Computed values

Mg3In4N6 in No. 164 | HSE06 hybrid DFT | theoretical VBM–CBM gap: 0.1 eV
Ra2P2S6 in P31m, no spin | r2SCAN+rVV10 | calculated density: 4.60 g cm⁻³ | cohesive energy of the solid: 4.24 eV per atom
Ba2W3S8 in P321 | HSE06 hybrid DFT | theoretical VBM–CBM gap: 1.2 eV
Pt2InGaAl in No. 156 | r2SCAN+rVV10 | bulk modulus B: 156 GPa
Ca2HfTiO6 in No. 14 | r2SCAN meta-GGA | volume: 12 Å³/atom
Mg2Sc2Sn2O9 in Pbcn | HSE06 hybrid DFT | theoretical min. direct gap: 5.48 eV | calculated density: 4.99 g cm⁻³ | energy relative to the most stable decomposition products: 61 meV per atom
CsK2SnBS5 in No. 2 | r2SCAN+rVV10 | shear modulus of elasticity: 8 GPa | modulus of elasticity in tension: 21 GPa
CsPd2Rh2O8 in No. 84 | r2SCAN meta-GGA | volume: 12 Å³/atom
Ba4WO7 in No. 4, (001) face | r2SCAN meta-GGA | valence band maximum below the vacuum level: 3.9 eV
Zn6Ga10Ge9N26 in P3 | r2SCAN meta-GGA | calculated density: 5.95 g cm⁻³ | energy relative to the most stable decomposition products: 43 meV per atom | cohesive energy of the solid: 4.25 eV per atom
RuGe8Te2 in No. 164 | r2SCAN meta-GGA | bulk modulus B: 74 GPa
As4O8 in No. 15 | r2SCAN+rVV10 | enthalpy of formation: -1.2 eV per atom; vs measured: As2O4 (phase not stated): formation enthalpy -734.3 kJ/mol (298 K)
YAl2 in No. 65 | r2SCAN meta-GGA | shear modulus of elasticity: 48 GPa | modulus of elasticity in tension: 118 GPa
LaCu2O4 in No. 15 | r2SCAN+U (remark: the magnetic order is undecided) | magnetization M: 0.1 μB/atom
AgCu3TiS4 in No. 215 | HSE06 hybrid DFT | enthalpy of formation: -0.7 eV per atom
Cs2PtTe2 in No. 12 | HSE06 hybrid DFT | theoretical VBM–CBM gap: 1.8 eV
La3Bi5O8I4Cl4 in No. 35 | r2SCAN+rVV10 | volume: 22 Å³/atom
LiZrCu4 in No. 216 | r2SCAN meta-GGA | bulk modulus B: 121 GPa
Zn2PdO4 in P4122 | derived from HSE06, and from the study of doping limits (r2SCAN, against HSE06's band edges) | energy span from the hole-doping limit to the electron-doping limit: 1.39 eV
Ba5SrIn4O12 in No. 65, (010) face, slab: large | the study of adsorption in HSE06+D4 (starting from r2SCAN's structures) | CO adsorption energy (HSE06+D4): -0.83 eV
GaGe2Sb in I-42d, (112) surface | r2SCAN+rVV10 | surface formation energy: 0.8 J m⁻²
Fe6GeSb3 in No. 160 | r2SCAN meta-GGA | magnetization M: 1.5 μB/atom
CsSc3Ru2Sn in I4/mmm | r2SCAN meta-GGA (remark: the magnetic order is undecided) | magnetization M: 0.0 μB/atom
InAlF4 in No. 9, (010) face | r2SCAN meta-GGA | surface formation energy: 0.5 J m⁻²